| compound | space group | functional | enthalpy of mixing ΔH_mix from the P213 end members CoSi and CoGe [meV/atom] |
|---|---|---|---|
| Co₂SiGe | No. 4 | LDA | 24.64 |